formula; space group; theory; lattice constant a [Å]; lattice constant b [Å]; lattice constant c [Å]
Cd4MgS3Se2; #1; r2SCAN; 4.204; 5.932; 11.10